DFT results

Boltzmann equation in PET-MAD, on a structure that the potential relaxed and DFT didn't, with La's mass set to 70.9 predicts that orthorhombic LaScO3 (Pnma) (temperature: 300, mass of: La, mass: 70.9) has a relative coherence contribution to the lattice thermal conductivity at 300 K (BTE, machine-learned potential, mass of one element modified) of 11 %, a 4ph share of the total scattering rate of heat-carrying phonons at 300 K (phonon BTE with an ML potential, mass substitution on one element) of 9 %, a κ-weighted median phonon MFP at 300 K with mass substitution on one element (Boltzmann transport, ML force field) of 22.7 nm, a κ_lat(300 K) along the a axis from the BTE with MLIP force constants and mass substitution on one element of 4.14 W m⁻¹ K⁻¹, a κ_ph,b (300 K, BTE with an ML potential, modified mass for one atomic species) of 5.52 W m⁻¹ K⁻¹ and a lattice thermal conductivity along the c axis at 300 K (BTE, machine-learning potential) with the atomic mass of one element changed of 5.63 W m⁻¹ K⁻¹.